DFT results

## Al$_{3}$Co (P4/mmm, no. 123), +1.2% uniaxial strain parallel to [100]
EAM (force field) results
elastic strain energy: 0.701 meV per atom
applied uniaxial stress (σ > 0 for tension): 1.220 GPa

## Al$_{2}$AsGaSb$_{2}$ (P3m1, no. 156), -0.75% biaxial strain parallel to (0001)
SevenNet-0 (machine-learned potential) results
elastic strain energy: 0.851 meV per atom
mean in-plane stress σ$_{∥}$ (positive = tensile): -0.662 GPa

## hexagonal GST, +2% uniaxial strain parallel to [11$\bar{2}$0]
rev-vdW-DF2 results
elastic strain energy: 2.230 meV per atom
applied uniaxial stress (σ > 0 for tension): 1.188 GPa

## anti-litharge copper iodide, +1% uniaxial strain parallel to [110]
PBE+D3(BJ) results
elastic strain energy: 0.017 meV per atom
applied uniaxial stress (σ > 0 for tension): 0.026 GPa

## AlGaSb$_{2}$ (P3m1, no. 156), -1.5% biaxial strain parallel to (10$\bar{1}$0)
PBEsol results
elastic strain energy: 4.440 meV per atom
mean in-plane stress σ$_{∥}$ (positive = tensile): -1.668 GPa

## BaO$_{9}$Sr$_{2}$Ti$_{3}$ (P$\bar{3}$m1, no. 164), +1% biaxial strain parallel to (0001)
rigid-ion Morse (force field) results
elastic strain energy: 2.900 meV per atom
mean in-plane stress σ$_{∥}$ (positive = tensile): 3.662 GPa

## otavite (CdCO3) (R-3c), -1.5% biaxial strain in the (10-10) plane
PET-OMAD-S (machine-learned potential) results
elastic strain energy: 2.164 meV per atom
mean in-plane stress σ$_{∥}$ (positive = tensile): -2.018 GPa

## HfS$_{4}$Ti (I$\bar{4}$m2, no. 119), +1.5% biaxial strain parallel to (100)
PBE results
elastic strain energy: 3.125 meV per atom
mean in-plane stress σ$_{∥}$ (positive = tensile): 1.413 GPa

## Cu$_{5}$Ge$_{2}$ (R$\bar{3}$m, no. 166), -3.6% biaxial strain parallel to (0001)
PET-MAD-S 1.6 (machine-learned potential) results
elastic strain energy: 29.43 meV per atom
mean in-plane stress σ$_{∥}$ (positive = tensile): -10.19 GPa

## Pb3GeSn2 (Imm2), +3% shear strain between [100] and [010]
PET-OMAD-S (machine-learned potential) results
elastic strain energy: 0.881 meV per atom
σ$_{shear}$: 0.263 GPa

## CdHgZn2Se4 (P3m1), +3% biaxial strain in the (0001) plane
PBEsol results
elastic strain energy: 12.22 meV per atom
mean in-plane stress σ$_{∥}$ (positive = tensile): 2.595 GPa

## SnGe3O8 (Immm), -2.4% uniaxial strain along [010]
rigid-ion Morse (force field) results
elastic strain energy: 7.783 meV per atom
applied uniaxial stress (σ > 0 for tension): -10.59 GPa

## lithium bromide, free-standing 2D crystal, biaxial strain ε$_{∥}$ = +0.8%
PBEsol results
elastic strain energy: 0.445 meV per atom
average in-plane stress σ$_{2D}$ (+ tensile, − compressive): 0.240 N/m

## cubic cesium lead fluoride (Pm$\bar{3}$m, no. 221), (001)-plane biaxial strain: +2%, cell clamped out of plane
PBE results
elastic strain energy: 4.550 meV per atom
mean in-plane stress σ$_{∥}$ (positive = tensile): 1.738 GPa

## MoS$_{3}$Se$_{3}$W$_{2}$, free-standing 2D crystal, +1.2% in-plane uniaxial strain perpendicular to the shortest lattice vector
PET-MAD-S 1.6 (machine-learned potential) results
elastic strain energy: 1.781 meV per atom
2D uniaxial stress σ (positive in tension): 1.486 N/m

## GePb$_{4}$SeTe$_{4}$ (R3m, no. 160), +1.6% biaxial strain parallel to (0001)
GFN1-xTB (tight binding) results
elastic strain energy: 3.423 meV per atom
mean in-plane stress σ$_{∥}$ (positive = tensile): 1.176 GPa

## titanium dioxide (P3$_{1}$21, no. 152), +3.6% biaxial strain parallel to (0001)
PBEsol results
elastic strain energy: 10.65 meV per atom
mean in-plane stress σ$_{∥}$ (positive = tensile): 2.533 GPa

## As$_{2}$MgSn (R3m, no. 160), +3% uniaxial strain parallel to [0001]
PBE results
elastic strain energy: 4.834 meV per atom
applied uniaxial stress (σ > 0 for tension): 1.793 GPa

## Pb$_{2}$SeSnTe$_{2}$ (Imm2, no. 44), -1.6% biaxial strain parallel to (010)
CHGNet 0.3.0 (machine-learned potential) results
elastic strain energy: 2.117 meV per atom
mean in-plane stress σ$_{∥}$ (positive = tensile): -0.722 GPa

## CdK$_{4}$P$_{2}$ (R$\bar{3}$m, no. 166), -0.8% uniaxial strain parallel to [11$\bar{2}$0]
PBEsol results
elastic strain energy: 0.183 meV per atom
applied uniaxial stress (σ > 0 for tension): -0.208 GPa

## CdZn2S3 (P3m1), +3% uniaxial strain along [11-20]
Stillinger-Weber (force field) results
elastic strain energy: 6.360 meV per atom
applied uniaxial stress (σ > 0 for tension): 3.207 GPa

## Pt3PdSi4 (Pm), -1% biaxial strain in the (010) plane
MACE-MPA-0 (machine-learned potential) results
elastic strain energy: 2.139 meV per atom
mean in-plane stress σ$_{∥}$ (positive = tensile): -2.278 GPa

## Cu$_{4}$ScY$_{3}$ (Im$\bar{3}$m, no. 229), (111)-plane biaxial strain: +1%, cell clamped out of plane
SevenNet-0 (machine-learned potential) results
elastic strain energy: 2.004 meV per atom
mean in-plane stress σ$_{∥}$ (positive = tensile): 1.570 GPa

## tungsten(VI) oxide (Pm$\bar{3}$m, no. 221), -2% uniaxial strain parallel to [001]
PBE results
elastic strain energy: 11.63 meV per atom
applied uniaxial stress (σ > 0 for tension): -13.36 GPa

## AlAs$_{3}$Ga$_{3}$Sb (Cm, no. 8), under +3.6% shear between [010] and [100]
PBEsol results
elastic strain energy: 3.022 meV per atom
σ$_{shear}$: 1.106 GPa

## O$_{12}$Sb$_{3}$Sr$_{5}$ (P$\bar{1}$, no. 2), -0.8% uniaxial strain parallel to [010]
MACE-MPA-0 (machine-learned potential) results
elastic strain energy: 0.392 meV per atom
applied uniaxial stress (σ > 0 for tension): -1.046 GPa

## BiCuS$_{2}$ (Pnma, no. 62), (001)-plane biaxial strain: +3.6%, cell clamped out of plane
PET-OMat-S (machine-learned potential) results
elastic strain energy: 18.08 meV per atom
mean in-plane stress σ$_{∥}$ (positive = tensile): 3.343 GPa

## AuCu$_{5}$I$_{6}$ (P3m1, no. 156), +2% biaxial strain parallel to (11$\bar{2}$0)
PBEsol results
remark: doubtful
elastic strain energy: 4.531 meV per atom

## CdCl$_{4}$Mg, free-standing 2D crystal, +4% in-plane uniaxial strain perpendicular to the shortest lattice vector
PBEsol results
elastic strain energy: 5.167 meV per atom
2D uniaxial stress σ (positive in tension): 1.187 N/m

## GeSiN2O (P21), +0.75% biaxial strain in the (100) plane
r²SCAN results
elastic strain energy: 1.060 meV per atom
mean in-plane stress σ$_{∥}$ (positive = tensile): 1.796 GPa

## Ga5P3As2 (R3m), -2.25% biaxial strain in the (0001) plane
PBE results
elastic strain energy: 12.55 meV per atom
mean in-plane stress σ$_{∥}$ (positive = tensile): -4.099 GPa

## hexagonal-diamond germanium (P6$_{3}$/mmc, no. 194), +3% strain along the [11$\bar{2}$0] axis, no transverse cell relaxation
PBE results
elastic strain energy: 7.095 meV per atom
applied uniaxial stress (σ > 0 for tension): 3.385 GPa